DFT (r2SCAN) gives TaN (space group P-6m2) (WC-type structure, in shear on (11-20) along [0001], other stresses relaxed) (remark: past the first instability in r2SCAN) a lowest phonon frequency at 17.5% shear strain (small-supercell wavevectors, translational modes excluded, negative if imaginary) of 2.02 THz and a lowest phonon frequency at 21% shear strain (small-supercell wavevectors, translational modes excluded, negative if imaginary) of -3.48 THz.
DFT (r2SCAN) gives cubic GaP (space group F-43m, cubic) (pure shear stress on the (111) plane in the [11-2] direction) a lowest phonon frequency at 31.5% shear strain (small-supercell wavevectors, translational modes excluded, negative if imaginary) of 2.28 THz.
DFT (r2SCAN) predicts that cubic Al₂Pt (space group Fm-3m, cubic) (cubic fluorite phase, [221] tensile loading, zero lateral and shear stresses) has a min. phonon freq. (10% tensile strain, small-supercell q-points, excl. Γ acoustic modes, imaginary if < 0) of 0.92 THz.
DFT (r2SCAN) predicts that cubic BAs (space group F-43m, cubic) (pure shear stress on the (111) plane in the [1-10] direction) has a lowest phonon frequency at 28% shear strain (small-supercell wavevectors, translational modes excluded, negative if imaginary) of 3.94 THz.
DFT (r2SCAN) predicts that cubic ZrN (space group Fm-3m, cubic) (under equibiaxial tensile strain in the (111) plane, relaxed along the normal) has a lowest vibrational frequency of a small supercell biaxially strained by 10% (rigid translations removed, imaginary shown as negative) of 1.27 THz.
DFT (r2SCAN) predicts that SiO2 (space group P3121) (α-quartz structure, in tension along [2-1-10], other stresses relaxed) (remark: past the first instability in r2SCAN) has a min. phonon freq. (30% tensile strain, small-supercell q-points, excl. Γ acoustic modes, imaginary if < 0) of -1.56 THz and a min. phonon freq. (32.5% tensile strain, small-supercell q-points, excl. Γ acoustic modes, imaginary if < 0) of -1.76 THz.
DFT (r2SCAN) predicts that Rh (space group Fm-3m) (in uniaxial strain normal to (110), lateral lattice held) (remark: run without spin, though a magnetic state lies lower at the highest stress; past the first instability in r2SCAN) has a min. phonon freq. (12% tensile strain, small-supercell q-points, excl. Γ acoustic modes, imaginary if < 0) of -0.58 THz and a min. phonon freq. (21% tensile strain, small-supercell q-points, excl. Γ acoustic modes, imaginary if < 0) of -2.05 THz.